1. TaC (tantalum carbide) (Fm-3m, no. 225), F in an interstitial position, most stable configuration, F on the site of a displaced C atom, 6 Ta and 4 C neighboring F, host C left off lattice positions, relative to F2 gas: r2SCAN+rVV10 on rescaled r2SCAN geometries (remark: not checked against measurements) solution energy without ZPE correction 2.56 eV, ΔE_sol (with r2SCAN ZPE correction) 2.59 eV
2. gas-phase reaction MoI3 → MoI2 + I: ωB97M-V//PBE0-D3(BJ) bond dissociation enthalpy at 298 K 229.1 kJ/mol, Gibbs free energy of reaction at 298 K and 1 bar 188 kJ/mol, Gibbs free energy of reaction at 500 K and 1 bar 158 kJ/mol, Gibbs free energy of reaction at 700 K and 1 bar 129 kJ/mol
3. first transition state in the aqueous oxidation of the Si-Si bond of Si(OH)3-SiH3 (a cluster model of silicon) by H2O2 with NH3, 3 further explicit waters, etchant at 1 mol/L, its parts already together, multistep oxidation; at this point: Si-O forms: B3LYP-D4/C-PCM length of the Si–Si bond to the leaving group 2.333 Å, magnitude of the imaginary frequency ν‡ 106 cm⁻¹, bond-forming Si–O distance 2.325 Å, angle between the incoming and leaving groups at the reaction center 78 degrees
4. amorphous Al2O3 with 7.2 OH/nm², reaction WCl5 → WCl4* + Cl*, 1.11 nm² supercell: ωB97M-V//r2SCAN+rVV10 (remark: r2SCAN+rVV10 missed its lab check on barriers; a higher saddle may lie on the way; an unconfirmed saddle; one patch of a glass that a learned potential made; other bonds change too; the slab has a lower form) E_TS relative to the separated reactants -1.94 eV
5. gas-phase dissociative electron attachment e⁻ + BMe3(AsH3) → BMe2(AsH3)⁻ (rearranged) + CH3: CCSD(T)//ωB97X-D3(BJ) (remark: not checked against measurements) 0 K thermochemical limit for the reaction 0.48 eV
6. (2×1)-reconstructed Ge(100) surface with each dimer atom capped by a single H, etch step (*Ge)2(*GeH)GeH + H2(g) → (*Ge)2GeH2 + *GeH2 (H2 breaking the Ge-Ge dimer bond), 1.28 nm² surface cell: HSE06-D3(BJ)//r2SCAN+rVV10 with a ωB97M-V cluster correction (remark: not checked against measurements) pre-reaction adsorption energy (negative = favorable) -0.03 eV, reaction energy from separated reactants to product -0.09 eV
7. diamond cubic Si (Fd-3m), N on Si's site, net spin 1 μB at charge 0 and 0 μB at charge -1: r2SCAN (remark: from an extrapolated curve; such barriers missed their lab check, and real ones can be far lower) classical thermal barrier for hole capture from the 1D configuration-coordinate model, starting charge state -1 0.23 eV
8. oxidation of the Si-Si bond in the silicon cluster model SiH2(SiH3)-SiH3 by aqueous H2O2/HF, 3 extra explicit H2O, preassociated etchant at 1 mol/L, concerted oxidation: ωB97M-V/C-PCM//B3LYP-D4 (remark: this method missed its lab check) Gibbs free energy barrier at 25 °C (largest rise from the reactants or any preceding minimum) 136.3 kJ/mol, base-10 logarithm of the per-bond Eyring rate in s⁻¹ at 25 °C and a pre-associated etchant concentration of 1 mol L⁻¹ -11.1
9. wurtzite AlN with Mg on 25% of the cation sites and Ta on 12.5% of the cation sites, (0001) film at +3% biaxial strain, one quasi-random Al30Mg12Ta6N48 cell, single domain: r2SCAN+rVV10 (remark: not checked against measurements) stiffness coefficient C11 275 GPa, stiffness coefficient C12 107 GPa, stiffness coefficient C13 115 GPa, stiffness coefficient C33 131 GPa, stiffness coefficient C44 112 GPa
10. Ru→Ni substitution (Ru in place of Ni) at the Σ3 (111)[1-10] symmetric tilt GB in CsCl-structure NiAl, energetically preferred site, 0.57 nm² of boundary area per solute atom: r2SCAN nearest Al neighbor distance of the Ru solute 2.52 Å, nearest Ni neighbor distance of the Ru solute 2.78 Å, Bader charge of the Ru solute -2.92 e, Ru solute Voronoi volume 12.2 Å^3
11. diamond (C), substitutional Ni impurity, spin state with total moment 3 μB for defect charge -1 and 2 μB for defect charge -2: HISS (remark: this method missed its lab check) (-/2-) double acceptor level above the valence band 5.03 eV, (-/2-) double acceptor level below the conduction band 0.99 eV
12. pseudomorphic Fe on Au(110): PBEsol (remark: the same calculation in r2SCAN+rVV10 missed its lab check on wetting; two layers have merged into one denser, buckled layer) differential formation energy per atom of monolayer 3 (reference: unstrained bulk metal) -0.20 eV